When a surface Ti atom (bonded to 5 O, and to N of the adsorbate; 0.8 Å below the adsorbate-free surface's top heavy atom; one of 2 alike) beside the adsorbed product of the step Hf(NMe2)4 → Hf(NMe2)3* + NMe2* on bare anatase TiO2(101) (coverage 0.86 per nm²) is calculated with PBEsol ΔSCF on r²SCAN+rVV10 geometries (remark: its lab check passed, but had no case like this; the product may have lower forms; less sure, as electrons probably drifted into a level that the hole pulls down; less sure for a transition metal in a compound), the ΔBE(Ti 2p3/2) vs. the substrate peak is -0.22 eV.
We ran ωB97X-D3(BJ) on gaseous OsOF2⁻ (doublet, anion of: difluorooxoosmium) and found that its ZPE is 0.162 eV.
We ran DFT (PBEsol) on Ru(0001)-supported Sn5 cluster (lowest form found, unreacted with the surface) (remark: the same calculation in r2SCAN+rVV10 missed its lab check; the program warned about an electronic state) and found that its energy released per atom on forming the adsorbed cluster from free gas-phase atoms (positive if exothermic) is 4.97 eV.
We ran HSE06 on r²SCAN geometries on a Ga atom (neighbours O at 1.83, 1.85, 1.85 and 1.88 Å; nearest metal Ga at 3.08 Å; 5.22 Å from the defect) at an O vacancy (charge +1; the missing O was bonded to 3 In; nearest metals In at 2.0 Å, In at 2.1 Å, In at 2.5 Å, Ga at 3.4 Å and In at 3.4 Å) in non-crystalline In-Ga oxide of metal composition In:Ga = 1:1 (remark: a learned potential made the glass; this form is never the stable one in HSE06) and found that its site-projected s spin magnetisation (PAW sphere) is 0.001 electrons, its p-projected spin density integrated over the atomic PAW sphere is 0.002 electrons and its l = 2 spin population in the atom's PAW augmentation sphere is 0.001 electrons.
When the etch step *Ga + *OH + HF(g) + H2O(g) → *Ga-F + H2O(g) + H2O(g) (HF turning OH into H2O, with H2O as the proton's relay, with its F going to Ga) on amorphous InGaZnO4 (6.9 OH/nm²) (1.16 nm² cell) is calculated with RPBE//r²SCAN+rVV10 (remark: not checked against measurements; no saddle was found; one patch of a glass that a learned potential made; the barrier from the intact adsorbed state is unknown; the surface is metastable, as it has a lower form), the overall energy barrier, desorption included (largest energy rise from any state to any later state) is 0.19 eV.
We ran CCSD(T)//PBE0-D3(BJ) on the gas-phase reaction Ge(OiPr)2 → Ge(OH)(OiPr) + propene (remark: not checked against measurements) and found that its reaction enthalpy change, ΔH_rxn (298 K) is 58.8 kJ mol⁻¹.
We ran DFT (LDA) on charge-compensated Ca-doped tetragonal Hf0.5Zr0.5O2 (P42/nmc) with Ca on 3.12% of cation sites and vacancies on 1.56% of O sites (clamped to the polar phase's (111) plane at -2% biaxial strain, in its own lowest orientation, one quasi-random Zr16Hf15CaO63 cell) (remark: the same calculation in r2SCAN+rVV10 missed its lab check; the tetragonal cell is distorted, and is tetragonal only on average) and found that its mean static k value at fixed strain is 27.3, its strain-clamped static relative permittivity normal to the film, c axis at about 55° to the normal is 29.0, its smallest principal component of the clamped static dielectric tensor is 21.9, its intermediate principal static dielectric constant at constant strain is 29.0 and its largest principal static εr at constant strain is 31.0.
We ran PBEsol + dilute-defect thermodynamics on Al3Nb (No. 139) (0.2 at.% excess Nb, D022 structure) (remark: the same calculation in r2SCAN missed its lab check on diffusion in compounds; a lower path may exist) and found that its effective Ea of diffusion by the divacancy mechanism at 300 °C, c direction, sum of formation and migration energies is 7.76 eV.
When the reaction SiBr3I(g) + e⁻ → SiBr2I⁺(g) + Br(g) + 2e⁻ is calculated with PBE0-D3(BJ)//ωB97X-D3(BJ) (remark: not checked against measurements), the thermochemical threshold Eth(0 K) is 11.16 eV.
We ran transition-state theory on r²SCAN+rVV10 on the reaction O-[C6H15Si]* + HfCp(NMe2)3 → O-Hf(C5H5)(NMe2)2* + [C6H15Si]NMe2 (HfCp(NMe2)3 = (cyclopentadienyl)tris(dimethylamido)hafnium) at a full inhibitor layer of butyl(dimethylamino)dimethylsilane (bound by SiMe2(nBu)(NMe2) + H* → SiC6H15* + C2H7N; 2.5 per nm²) on OH-terminated amorphous HfO2 (6.7 OH nm⁻²) (1.19 nm² cell, gas at 10 Pa) (remark: not checked against measurements; from a constrained structure, not a true saddle; one patch of a glass that a learned potential made; the final products' energy is unknown; with estimated vibrations) and found that its base-10 logarithm of the per-site net rate in s⁻¹ at 150 °C, assuming no competing reactions is -51.2, its base-10 logarithm of the per-site net rate in s⁻¹ at 250 °C, assuming no competing reactions is -42.8 and its base-10 logarithm of the per-site net rate in s⁻¹ at 350 °C, assuming no competing reactions is -37.1.
When slip by 1/6[11-2] on (111) in SiC (F-43m) (in the glide set, under 3% compressive strain along the plane's normal, counting the work against that constant stress) is calculated with HSE06 on r²SCAN geometries (remark: not checked against measurements), the unstable stacking-fault energy, relaxed only along the normal is 3372 mJ/m² and the generalized stacking fault energy (GSFE) at the end of the slip path, relaxed only normal to the fault plane is 29.8 mJ/m².
When the gas-phase dissociative electron attachment e⁻ + MoMeF5 → MoF5 + CH3⁻ is calculated with PBE0-D3(BJ)//ωB97X-D3(BJ) (remark: not checked against measurements), the thermochemical threshold Eth(0 K) is 1.10 eV.